compound  space group  case  functional  result
GaZnMn4C2  P-6m2, No. 187  -  r2SCAN+rVV10  density of states within about 0.4 eV of the Fermi level 0.368 states/eV per atom; spin polarisation near the Fermi level -28.52 %; largest spin moment on one atom 2.528 μB
Ti2NbSi2C5  P3m1, No. 156  -  r2SCAN+SOC  density of states within about 0.4 eV of the Fermi level 0.310 states/eV per atom
Co3VZr2  R-3m, No. 166  neutral vanadium vacancy, 24-atom cell  HSE  density of states within about 0.4 eV of the Fermi level 0.569 states/eV per atom
BaRh6Si4  P-6m2  Ge substituting for Si (9-fold site), 1 in 12  HSE  density of states within about 0.4 eV of the Fermi level 0.253 states/eV per atom
Cu2ScSi2  I4/mmm, No. 139  neutral Sc vacancy, 25-atom cell  r²SCAN  density of states within about 0.4 eV of the Fermi level 0.269 states/eV per atom
PtCaAs  P-6m2, No. 187  -  WC  density of states within about 0.4 eV of the Fermi level 0.442 states/eV per atom
HfY2N3  P-3m1, No. 164  neutral N vacancy (next to 3 Hf and 3 Y), 24-atom cell  HSEsol  density of states within about 0.4 eV of the Fermi level 0.193 states/eV per atom
ZnRu2Cr  P4/mmm, No. 123  -  AM05  density of states within about 0.4 eV of the Fermi level 0.899 states/eV per atom
Sn2Pt9Sc  P4/mmm, No. 123  Ge incorporated on the Sn sublattice, 1 in 4  r2SCAN+SOC  density of states within about 0.4 eV of the Fermi level 0.425 states/eV per atom
Ga6Cu4La  P-6m2, No. 187  Pb incorporated on the Ga sublattice (12-fold site), 1 in 18  optB88-vdW  density of states within about 0.4 eV of the Fermi level 0.333 states/eV per atom
NiCo3B4  Cm, No. 8  -  DFT-LDA  density of states within about 0.4 eV of the Fermi level 0.446 states/eV per atom
Co12Mo2WTi  P-6m2, No. 187  vanadium incorporated on the Mo sublattice, 1 in 6  r²SCAN  density of states within about 0.4 eV of the Fermi level 0.848 states/eV per atom